* SiAsCl in Ima2: HSE06@PBE theoretical minimum direct energy gap 1.843 eV
* PdLi2H4 in I4/mmm: r²SCAN (remark: doubtful: it includes the strain energy of another functional's geometry) E_f -0.36 eV atom⁻¹
* Se2MoO9 in Cmmm, at p = 3 GPa: GGA-PBEsol (remark: doubtful) mean density of states in a window of roughly ±0.4 eV centred on EF 0.237 states/eV per atom
* NiO, sheet, +1% biaxial strain in its plane: GGA-PBE workfunction 4.92 eV
* cubic GaN: GGA-PBEsol low-frequency dielectric constant 10.5; vs measured: static permittivity = 9.4 (zincblende, 300 K)
* GeSb2Se4, two-dimensional structure, under an in-plane biaxial strain of +0.75%: MS2 (remark: doubtful: the gap is so narrow that the bands may be crossed or inverted) theoretical minimum direct energy gap 0.390 eV
* Ta3Nb2N5 in Amm2, -1% biaxial strain in the (001) plane: optB88-vdW mean density of states in a window of roughly ±0.2 eV centred on EF 0.065 states/eV per atom
* PtSn2S4Se2, two-dimensional structure, under an in-plane biaxial strain of +0.8%: GGA-PBE strain energy 1.362 meV per atom, average in-plane stress (tensile positive) 0.674 N/m